Relaxed structures from a DFT study of interstitial H in amorphous In-Ga-Zn oxide (In:Ga:Zn = 3:2:1)

They can include metastable forms and reference structures, such as a clean host or a free molecule. Learned potentials proposed many of the starting structures, and made any amorphous part.

A periodic cell (Ga24HIn36O102Zn12, charge -1), relaxed in r2SCAN:
175
Lattice="13.0751 0 0 0 13.0751 0 0 0 13.0751" pbc="T T T"
O 6.491 2.973 0.09
In 7.839 7.419 0.366
O 11.677 0.379 0.48
In 8.173 1.846 0.608
In 12.225 2.355 0.679
Zn 2.335 2.799 0.676
O 1.112 1.189 0.821
In 9.343 4.697 0.835
O 4.202 6.091 0.833
Zn 12.633 7.354 0.753
O 6.086 8.591 0.908
O 0.99 11.601 0.935
O 0.522 3.88 0.99
O 10.796 11.041 1.04
In 6.99 12.061 1.086
O 7.407 5.514 1.218
O 3.413 9.205 1.208
In 5.602 4.446 1.309
O 3.5 12.984 1.544
Ga 4.559 7.756 1.582
In 12.692 10.106 1.568
Ga 9.637 9.615 1.682
O 9.107 0.409 1.831
O 11.183 8.409 1.814
H 1.141 8.857 1.794
O 6.564 0.815 2.024
O 3.964 3.13 2.034
Ga 1.67 12.977 2.164
Zn 4.683 1.236 2.282
O 10.835 5.051 2.314
O 8.016 10.773 2.26
O 8.594 8.082 2.414
O 8.577 3.143 2.49
O 0.205 6.654 2.457
In 10.883 12.631 2.45
Ga 3.406 10.389 2.709
In 13.025 4.658 2.811
O 12.014 2.544 2.963
In 6.805 9.125 2.998
O 5.226 10.713 2.951
In 10.329 6.947 3.165
O 12.822 12.789 3.161
O 5.39 7.56 3.266
O 1.7 1.329 3.515
Zn 10.294 3.524 3.467
O 5.637 4.675 3.483
O 2.295 11.671 3.467
In 8.142 1.078 3.58
In 1.136 8.043 3.58
O 10.173 10.32 3.591
O 1.847 4.344 3.671
Zn 7.608 4.435 3.71
O 13 9.873 3.718
Ga 3.672 4.119 3.805
O 2.966 9.032 3.907
Ga 12.984 1.426 4.133
Zn 8.614 11.312 4.178
O 4.687 0.579 4.295
O 9.001 5.669 4.266
O 9.884 13.01 4.334
Ga 5.399 6.293 4.623
Ga 11.408 9.56 4.677
Ga 2.975 1.165 4.768
In 0.655 11.585 4.85
In 5.493 11.669 4.765
O 7.428 2.579 4.879
O 11.33 7.75 4.885
O 7.243 9.947 4.909
O 12.322 5.027 4.994
O 3.746 5.656 5.046
O 7.288 12.694 4.981
O 3.715 2.833 5.202
O 10.289 2.807 5.267
Zn 1.343 4.298 5.468
O 1.392 7.615 5.616
O 12.653 0.222 5.685
O 0.264 2.631 5.663
Ga 2.819 9.248 5.724
In 5.586 1.991 5.753
O 6.629 6.187 5.942
Ga 11.745 3.596 6.058
O 11.88 10.715 6.053
O 4.2 10.847 6.133
O 2.253 0.284 6.19
In 8.745 6.354 6.216
In 10.724 12.626 6.233
Ga 8.697 2.693 6.283
In 12.607 6.687 6.331
O 1.572 10.432 6.38
O 4.032 8.187 6.577
Ga 8.06 9.759 6.573
O 9.06 8.324 6.843
O 9.175 11.267 6.917
Zn 0.696 1.174 7.026
O 8.574 4.341 6.96
In 3.021 6.377 7.002
O 8.953 1.083 7.122
O 1.171 5.22 7.134
O 5.521 0.261 7.155
In 7.488 12.569 7.256
O 6.236 2.926 7.457
O 10.592 6.263 7.458
In 3.428 12.329 7.544
Zn 6.407 4.948 7.614
O 6.766 10.542 7.627
In 4.989 9.549 7.819
In 0.034 10.069 7.76
O 11.625 3.735 7.853
O 12.794 7.952 8.002
O 4.52 5.327 8.062
O 11.04 12.953 8.314
In 10.551 8.062 8.541
In 9.695 4.638 8.708
O 0.53 1.766 8.81
In 0.437 3.943 8.774
O 7.741 5.918 8.807
O 0.896 11.773 8.816
In 5.423 1.632 8.907
O 11.347 10.019 8.901
O 3.593 10.724 8.887
O 3.519 0.743 9.001
O 2.616 7.306 8.952
Zn 9.899 11.299 8.957
Ga 9.671 1.038 9.065
O 5.61 8.062 9.151
O 8.356 12.697 9.311
O 2.44 3.627 9.401
O 9.298 2.728 9.531
Ga 4.02 4.528 9.618
Ga 7.285 7.407 9.718
O 8.809 8.517 9.681
In 12.61 0.136 9.822
In 0.752 7.293 9.941
Ga 4.078 7.508 10.043
Ga 2.088 10.883 9.958
O 5.154 3.236 10.19
O 0.3 5.318 10.3
O 0.963 9.403 10.256
In 2.356 1.814 10.356
O 11.543 7.729 10.532
O 10.398 4.898 10.589
O 6.014 0.644 10.68
O 10.708 0.82 10.727
O 4.237 5.871 10.915
O 7.08 10.638 10.917
Ga 7.296 12.467 10.868
In 11.982 9.784 11.035
O 9.942 10.785 10.97
Zn 10.609 2.943 11.095
O 1.112 0.438 11.21
Ga 8.574 9.534 11.234
O 3.941 8.724 11.425
O 7.027 7.917 11.506
O 12.346 11.78 11.534
Ga 10.936 6.3 11.558
O 12.51 3 11.727
O 2.596 11.134 11.71
Zn 5.402 2.233 11.807
Ga 0.389 4.568 12.114
O 1.792 7.13 12.081
In 5.662 9.581 12.091
O 3.573 1.595 12.154
O 2.289 4.23 12.301
In 10.35 12.421 12.263
Ga 3.085 5.872 12.385
In 2.088 9.18 12.519
O 8.193 12.952 12.477
In 3.689 12.646 12.596
O 12.265 5.859 12.734
O 9.575 6.432 12.812
O 12.992 9.086 12.799
Ga 0.343 12.834 12.763
O 5.454 11.544 12.892
O 9.92 2.893 13.047
O 8.809 9.292 13.045

A periodic cell (Ga24HIn36O102Zn12, charge -1), relaxed in HSE06:
175
Lattice="13.0751 0 0 0 13.0751 0 0 0 13.0751" pbc="T T T"
O 6.463 2.947 0.136
In 7.834 7.42 0.344
O 11.669 0.393 0.465
In 8.169 1.873 0.639
In 12.233 2.356 0.679
Zn 12.601 7.366 0.741
O 1.108 1.208 0.825
Zn 2.292 2.855 0.756
O 4.203 6.084 0.843
In 9.341 4.717 0.851
O 6.077 8.579 0.895
O 0.973 11.626 0.926
O 0.485 3.892 1.011
O 10.784 11.056 1.071
In 7.012 12.071 1.051
O 7.397 5.516 1.174
O 3.384 9.174 1.226
In 5.603 4.454 1.315
In 12.674 10.131 1.541
O 3.492 13.013 1.541
Ga 4.556 7.749 1.581
Ga 9.628 9.61 1.689
O 11.171 8.4 1.821
H 1.112 8.904 1.773
O 9.121 0.46 1.853
O 6.576 0.79 2.03
O 3.965 3.142 2.048
O 7.99 10.778 2.243
Ga 1.672 12.976 2.158
Zn 4.695 1.237 2.286
O 10.815 5.072 2.348
O 0.257 6.634 2.395
O 8.566 8.078 2.392
In 10.887 12.67 2.436
O 8.572 3.167 2.5
Ga 3.378 10.331 2.749
In 13.018 4.675 2.824
O 12.02 2.536 2.964
In 6.793 9.125 2.988
O 5.187 10.664 2.984
In 10.275 6.964 3.18
O 12.812 12.799 3.152
O 5.38 7.562 3.265
Zn 10.303 3.486 3.45
O 2.275 11.646 3.448
O 1.712 1.3 3.532
O 5.639 4.684 3.48
In 1.057 8.06 3.528
In 8.129 1.047 3.596
O 10.118 10.249 3.601
O 1.848 4.334 3.667
Zn 7.615 4.439 3.733
O 12.961 9.897 3.692
Ga 3.672 4.116 3.814
O 2.9 8.984 3.922
Ga 12.998 1.416 4.132
Zn 8.604 11.292 4.171
O 4.704 0.575 4.308
O 8.955 5.725 4.297
O 9.892 12.982 4.329
Ga 5.392 6.29 4.615
Ga 11.39 9.549 4.665
Ga 2.993 1.155 4.778
In 0.654 11.565 4.827
In 5.492 11.655 4.755
O 7.44 2.554 4.883
O 11.35 7.739 4.856
O 7.236 9.923 4.899
O 12.354 5.023 5.01
O 7.287 12.668 4.972
O 3.751 5.643 5.074
O 3.742 2.822 5.193
O 10.297 2.814 5.272
Zn 1.334 4.3 5.463
O 1.305 7.613 5.56
O 12.678 0.191 5.675
O 0.263 2.615 5.658
Ga 2.639 9.078 5.735
In 5.599 1.993 5.761
O 6.602 6.189 5.951
O 11.864 10.697 6.04
Ga 11.76 3.586 6.055
O 2.304 0.296 6.221
O 4.254 10.905 6.177
In 10.74 12.599 6.216
Ga 8.706 2.689 6.285
In 8.704 6.362 6.258
In 12.577 6.685 6.341
O 1.543 10.403 6.358
O 3.944 8.181 6.612
Ga 8.052 9.752 6.562
O 9.06 8.326 6.841
O 9.174 11.261 6.893
Zn 0.721 1.153 7.016
O 8.611 4.337 6.962
O 8.944 1.079 7.12
O 1.217 5.217 7.137
In 3.074 6.313 7.063
O 5.586 0.305 7.179
In 7.505 12.548 7.249
O 6.246 2.952 7.443
O 10.596 6.285 7.458
In 3.532 12.371 7.547
Zn 6.412 4.956 7.63
O 6.767 10.522 7.624
In 0.012 10.076 7.746
O 11.679 3.778 7.843
In 4.955 9.567 7.783
O 12.801 7.958 7.996
O 4.537 5.303 8.123
O 11.052 12.954 8.286
In 10.544 8.066 8.547
In 9.746 4.637 8.685
O 0.547 1.766 8.797
In 0.486 3.939 8.771
O 7.76 5.975 8.754
O 0.852 11.747 8.837
In 5.479 1.679 8.914
O 11.345 10.009 8.895
O 3.585 10.751 8.883
O 3.582 0.784 8.98
Ga 9.687 1.031 9.041
O 2.622 7.272 8.98
Zn 9.91 11.297 8.95
O 5.589 8.085 9.133
O 8.389 12.68 9.298
O 9.35 2.729 9.496
O 2.46 3.613 9.463
Ga 4.035 4.519 9.682
Ga 7.278 7.445 9.685
O 8.81 8.54 9.676
In 12.609 0.142 9.811
In 0.752 7.288 9.935
Ga 2.081 10.873 9.945
Ga 4.081 7.517 10.062
O 5.212 3.26 10.214
In 2.385 1.77 10.343
O 0.313 5.314 10.287
O 0.97 9.385 10.26
O 11.535 7.737 10.525
O 6.105 0.68 10.648
O 10.372 4.918 10.575
O 10.715 0.807 10.704
O 4.235 5.885 10.947
O 7.101 10.655 10.948
Ga 7.342 12.476 10.86
In 12.001 9.79 11.02
O 9.963 10.779 10.98
Zn 10.587 2.957 11.101
O 1.078 0.473 11.203
Ga 8.587 9.54 11.238
O 3.953 8.752 11.425
Ga 10.922 6.308 11.548
O 7.03 7.929 11.486
O 12.348 11.783 11.534
O 2.571 11.138 11.706
Zn 5.421 2.206 11.807
O 12.476 3.023 11.754
O 3.61 1.521 12.093
Ga 0.376 4.576 12.108
O 1.806 7.146 12.072
In 5.678 9.583 12.089
In 10.368 12.425 12.243
O 2.267 4.249 12.348
Ga 3.075 5.88 12.406
In 2.089 9.181 12.511
O 8.219 12.955 12.487
In 3.683 12.611 12.621
O 12.263 5.878 12.705
O 9.573 6.431 12.813
O 12.989 9.103 12.789
Ga 0.34 12.852 12.753
O 5.454 11.533 12.906
O 8.815 9.282 13.044
O 9.882 2.921 13.051

A periodic cell (Ga24HIn36O102Zn12, charge -1), relaxed in r2SCAN:
175
Lattice="13.0751 0 0 0 13.0751 0 0 0 13.0751" pbc="T T T"
O 8.732 9.32 0.01
O 5.583 11.42 0.049
O 6.503 3.03 0.098
In 7.808 7.401 0.391
O 11.464 0.428 0.521
In 8.163 1.867 0.577
In 12.398 2.181 0.579
Zn 2.417 2.738 0.609
O 1.143 0.956 0.661
Zn 12.532 7.373 0.752
In 9.372 4.693 0.857
O 4.166 6.044 0.859
O 5.998 8.523 0.937
O 1.063 11.395 1.03
O 0.546 3.735 1.079
In 7.194 12.1 1.092
O 10.69 11.08 1.162
In 5.6 4.438 1.34
O 7.426 5.502 1.287
O 3.17 9.031 1.338
O 3.511 12.924 1.431
Ga 4.486 7.698 1.629
In 12.531 10.207 1.624
O 8.963 0.351 1.839
O 11.15 8.364 1.839
Ga 9.574 9.61 1.751
O 6.518 0.835 1.999
O 3.953 3.121 2.052
Ga 1.695 12.879 2.118
Zn 4.646 1.198 2.219
O 0.555 6.782 2.263
O 7.992 10.723 2.346
O 10.903 5.04 2.376
O 8.535 8.047 2.408
In 10.897 12.889 2.425
O 8.622 3.144 2.473
In 0.007 4.82 2.73
Ga 3.35 10.32 2.726
O 11.831 2.098 2.866
In 6.75 9.091 3.023
O 5.148 10.592 3.014
O 12.86 12.589 3.127
In 10.237 6.941 3.213
O 5.33 7.532 3.302
O 1.695 1.275 3.429
Zn 10.39 3.356 3.365
O 5.641 4.652 3.514
O 2.371 11.675 3.51
In 8.064 1.064 3.579
O 0.009 9.702 3.621
O 1.823 4.396 3.669
Zn 7.642 4.444 3.659
O 10.105 10.084 3.694
Ga 3.644 4.117 3.791
In 1.167 7.875 3.82
O 2.898 9.012 3.995
Ga 12.998 1.311 4.09
Zn 8.658 11.268 4.198
O 4.696 0.583 4.268
O 8.923 5.733 4.308
O 9.879 12.954 4.311
Ga 5.384 6.258 4.644
Ga 2.961 1.121 4.711
Ga 11.465 9.441 4.66
In 5.511 11.685 4.707
O 11.46 7.632 4.848
In 0.672 11.487 4.807
O 7.412 2.586 4.856
O 12.353 4.969 4.94
O 7.192 9.931 4.932
O 7.301 12.674 4.97
O 3.721 5.647 5.052
O 3.651 2.812 5.168
O 10.278 2.776 5.216
Zn 1.33 4.258 5.472
O 12.695 0.141 5.638
O 0.255 2.564 5.569
In 5.548 2.045 5.723
O 1.329 7.399 5.771
Ga 3.034 9.473 5.758
Ga 11.75 3.53 5.993
O 6.58 6.242 5.991
O 11.934 10.631 5.994
O 2.294 0.258 6.171
Ga 8.694 2.711 6.243
O 4.254 10.933 6.168
In 10.768 12.552 6.178
In 8.681 6.365 6.284
O 1.556 10.356 6.342
In 12.545 6.548 6.436
O 4.047 8.259 6.64
Ga 8.053 9.754 6.563
O 8.621 4.345 6.948
O 9.078 8.335 6.858
O 9.191 11.256 6.86
Zn 0.723 1.145 6.964
In 2.95 6.444 6.99
O 8.925 1.117 7.117
O 5.586 0.332 7.151
O 1.155 5.121 7.171
In 7.52 12.572 7.226
O 6.227 3.046 7.378
O 10.581 6.277 7.498
Zn 6.323 5.034 7.625
In 3.537 12.462 7.586
O 6.795 10.558 7.659
O 11.625 3.75 7.784
In 0.052 10.02 7.758
In 5.017 9.592 7.92
O 4.441 5.384 8.055
O 12.767 7.921 8.052
O 11.068 12.954 8.236
In 10.54 8.072 8.586
O 0.537 1.775 8.716
In 9.727 4.615 8.692
In 0.42 3.902 8.79
O 7.726 5.972 8.757
O 0.856 11.742 8.804
O 3.612 0.981 8.885
In 5.556 1.776 8.88
O 11.354 10.019 8.901
O 3.553 10.796 8.881
Zn 9.939 11.309 8.94
Ga 9.706 1.04 9.003
O 2.603 7.354 8.975
O 5.593 8.092 9.226
O 8.439 12.653 9.273
O 9.333 2.719 9.519
O 2.395 3.698 9.522
Ga 3.971 4.613 9.627
O 8.809 8.519 9.738
In 12.64 0.181 9.765
Ga 7.277 7.416 9.75
In 0.743 7.285 9.946
Ga 2.059 10.916 9.977
Ga 4.031 7.587 10.107
O 5.153 3.349 10.171
O 0.206 5.328 10.285
O 0.952 9.399 10.287
In 2.5 1.856 10.393
O 6.315 0.905 10.62
O 10.35 4.923 10.596
O 11.544 7.751 10.612
O 10.766 0.8 10.655
H 4.353 12.414 10.822
Ga 7.362 12.521 10.828
O 7.109 10.688 10.911
O 4.212 5.94 10.95
O 10.016 10.769 11.013
O 1.185 0.47 11.053
Zn 10.581 2.944 11.104
In 12.015 9.786 11.07
Ga 8.599 9.58 11.266
O 3.92 8.906 11.417
O 6.999 7.892 11.54
Ga 10.927 6.29 11.587
O 12.431 11.771 11.584
O 12.509 2.999 11.692
Zn 5.433 2.343 11.779
O 2.262 11.225 11.819
O 1.799 7.167 12.029
Ga 0.362 4.567 12.071
In 5.728 9.591 12.135
In 10.414 12.445 12.23
O 3.61 1.759 12.254
O 2.214 4.281 12.338
Ga 3.05 5.887 12.413
O 8.26 12.975 12.434
In 2.06 9.197 12.531
Ga 0.825 12.478 12.541
In 3.948 12.648 12.492
O 12.253 5.815 12.789
O 9.593 6.455 12.871
O 9.834 2.931 12.972
O 13.013 9.1 12.956

A periodic cell (Ga24HIn36O102Zn12, charge -1), relaxed in HSE06:
175
Lattice="13.0751 0 0 0 13.0751 0 0 0 13.0751" pbc="T T T"
O 5.57 11.455 0.015
O 6.464 2.981 0.183
In 7.837 7.425 0.373
O 11.18 0.634 0.512
In 12.524 2.087 0.528
O 1.03 0.699 0.635
In 8.173 1.854 0.605
Zn 2.499 2.956 0.688
Zn 12.542 7.375 0.74
O 4.189 6.057 0.847
In 9.352 4.704 0.863
O 6.027 8.545 0.929
O 1.199 11.196 1.009
In 7.171 12.108 1.098
O 7.423 5.53 1.23
O 10.728 11.107 1.168
O 0.645 3.517 1.286
In 5.632 4.466 1.359
O 3.198 8.986 1.36
O 3.498 12.961 1.46
Ga 4.539 7.693 1.625
In 12.545 10.207 1.622
Ga 9.6 9.616 1.74
O 11.16 8.356 1.837
O 8.905 0.335 1.894
O 6.486 0.801 2.041
O 3.987 3.179 2.105
Ga 1.683 12.776 2.115
Zn 4.638 1.233 2.252
O 0.562 6.766 2.256
O 7.992 10.719 2.314
O 10.926 5.011 2.367
O 8.551 8.047 2.386
In 10.883 12.93 2.412
O 8.629 3.149 2.472
In 0.041 4.813 2.727
Ga 3.353 10.26 2.747
O 11.789 1.962 2.898
In 6.782 9.093 3.013
O 5.145 10.572 3.022
O 12.857 12.468 3.05
In 10.237 6.923 3.188
Zn 10.413 3.299 3.332
O 5.37 7.541 3.298
O 1.688 1.195 3.43
O 5.683 4.684 3.523
O 2.372 11.616 3.519
In 8.021 1.035 3.609
O 0.008 9.632 3.611
Zn 7.668 4.413 3.696
O 1.864 4.48 3.694
O 10.104 10.056 3.675
Ga 3.673 4.16 3.833
In 1.189 7.831 3.823
O 2.902 8.975 4.026
Ga 13.008 1.258 4.084
Zn 8.665 11.255 4.172
O 4.696 0.586 4.303
O 8.915 5.755 4.3
O 9.88 12.919 4.321
Ga 5.431 6.279 4.648
Ga 11.457 9.393 4.63
Ga 2.959 1.122 4.713
In 5.501 11.684 4.691
O 11.425 7.593 4.841
In 0.65 11.409 4.764
O 7.401 2.569 4.872
O 12.377 4.945 4.935
O 7.215 9.924 4.913
O 7.284 12.653 4.983
O 3.781 5.668 5.082
O 3.661 2.812 5.157
O 10.264 2.791 5.213
O 0.244 2.527 5.548
Zn 1.318 4.235 5.468
O 12.726 0.073 5.586
In 5.538 2.051 5.756
O 1.31 7.334 5.757
Ga 3.041 9.502 5.77
Ga 11.754 3.509 5.975
O 6.596 6.269 6.016
O 11.922 10.58 5.97
In 10.794 12.478 6.149
O 2.347 0.293 6.206
Ga 8.693 2.721 6.25
O 4.256 10.955 6.165
In 8.69 6.367 6.275
O 1.525 10.326 6.326
In 12.53 6.524 6.429
Ga 8.046 9.754 6.554
O 4.023 8.289 6.675
Zn 0.728 1.101 6.939
O 9.052 8.329 6.87
O 9.182 11.252 6.862
O 8.63 4.355 6.953
In 2.955 6.452 6.993
O 8.875 1.14 7.137
O 5.613 0.358 7.183
O 1.2 5.096 7.169
In 7.528 12.571 7.223
O 6.199 3.071 7.391
O 10.568 6.29 7.491
O 6.779 10.562 7.632
In 3.605 12.513 7.592
Zn 6.304 5.068 7.653
O 11.661 3.795 7.753
In 0.035 10.006 7.759
In 5.012 9.607 7.936
O 12.747 7.911 8.021
O 4.404 5.372 8.083
O 11.062 12.958 8.183
In 10.524 8.074 8.577
O 0.513 1.773 8.675
In 0.464 3.882 8.745
In 9.757 4.62 8.676
O 7.709 5.974 8.79
O 0.823 11.753 8.774
O 3.643 1.029 8.891
In 5.587 1.813 8.909
O 11.334 10.01 8.882
O 3.571 10.849 8.878
Zn 9.938 11.322 8.932
Ga 9.713 1.04 8.973
O 2.604 7.378 8.974
O 5.581 8.114 9.243
O 8.433 12.67 9.277
O 9.39 2.724 9.489
O 2.37 3.673 9.644
In 12.646 0.194 9.733
Ga 3.945 4.606 9.657
O 8.805 8.532 9.736
Ga 7.273 7.433 9.753
In 0.737 7.324 9.906
Ga 2.039 10.916 9.923
Ga 4.017 7.606 10.122
O 5.159 3.371 10.198
O 0.22 5.357 10.193
O 0.892 9.43 10.172
In 2.538 1.805 10.443
O 10.791 0.771 10.611
O 6.294 0.903 10.643
O 10.387 4.943 10.566
O 11.534 7.755 10.599
Ga 7.374 12.542 10.842
O 7.111 10.708 10.927
H 4.169 12.677 10.858
O 1.179 0.44 11.026
O 4.177 5.955 10.956
O 10.019 10.785 11.003
Zn 10.557 2.961 11.114
In 12.001 9.78 11.054
Ga 8.601 9.596 11.259
O 3.93 8.91 11.448
O 7.013 7.924 11.541
Ga 10.919 6.303 11.586
O 12.42 11.746 11.633
O 12.509 3.029 11.723
Zn 5.423 2.374 11.81
O 2.283 11.189 11.757
Ga 0.342 4.621 11.926
O 1.801 7.251 11.991
In 5.732 9.605 12.136
In 10.425 12.453 12.214
O 3.561 1.879 12.342
O 2.118 4.425 12.435
Ga 3.035 5.976 12.424
Ga 0.879 12.349 12.491
O 8.255 12.972 12.454
In 2.063 9.239 12.598
In 3.942 12.715 12.558
O 12.275 5.812 12.761
O 9.658 3.013 12.872
O 9.615 6.458 12.883
O 12.993 9.097 12.928
O 8.783 9.319 13.068
